| Formula | Symmetry | Case | Method | Remark | Result |
|---|---|---|---|---|---|
| In2AsBi | P4mm | - | rev-vdW-DF2 | - | electronic DOS in a window of about ±0.2 eV centered on the Fermi energy 0.298 states/eV per atom; Fermi velocity averaged over the Fermi surface 5.879 10⁵ m/s |
| tantalum monoboride | Cmcm | neutral vacant tantalum site, supercell of 28 atoms, under tantalum-rich conditions | PBEsol | - | formation energy 5.03 eV |
| BaS2 | Cmmm | (100) surface, 8.6 Å film | LAK | doubtful: it includes the strain energy of another functional's geometry | surface energy 0.87 J/m2 |
| In2PAs | P3m1 | (11-20) surface, 8.4 Å film | PBE0@PBE | - | theoretical E_gap 2.55 eV |
| VW3S8 | Pmm2 | neutral vacant sulfur site (site 4 of 4), 24-site supercell, all Δμ = 0 relative to the elemental phases | rev-vdW-DF2 | doubtful: it includes the strain energy of another functional's geometry | formation energy 3.46 eV |
| GeSi5 | P3m1 | neutral vacant silicon site (site 3 of 10), supercell of 48 atoms, under silicon-rich conditions | PBE | - | formation energy 2.82 eV |
| GeSb2STe3 | R3m | - | rev-vdW-DF2 | - | mean atomic volume 29.2 A^3/atom |
| Ga2InCu3S3Se3 | P31m | - | PBEsol | - | mean atomic volume 21.0 A^3/atom |
| ScYLa2O6 | Cm | (010) surface plane, 7.5 Å thin film | optB88-vdW | doubtful: it includes the strain energy of another functional's geometry | surface energy 1.13 J/m2 |
| In2Cs2Br3F3 | R3m | - | LDA | - | effective mass of electrons 0.58 m0 |
| MoW2NbSe8 | Pmm2 | neutral vacant selenium site (next to 1 Mo and 2 W), simulation box of 24 atoms | GFN1-xTB (tight binding) | - | electronic DOS in a window of about ±0.4 eV centered on the Fermi energy 0.431 states/eV per atom |
| Ga2In2P3As | R3m | (11-20) surface plane, 10.2 Å thin film | HSE06 | - | conduction band minimum below the vacuum level 3.89 eV |